## (10$\bar{1}$0) trigonal Ba$_{6}$Pt$_{2}$Au surface (space group No. 162), t$_{film}$ = 13.7 Å
r2SCAN meta-GGA results
mean distance to the nearest neighbour: 3.050 Å
distance between the film's outermost nuclei: 11.65 Å
shortest distance between two atoms: 2.948 Å

## HfTiSnS6 (space group R3)
r2SCAN+D3(BJ) results
mean electron mass: 0.84 electron masses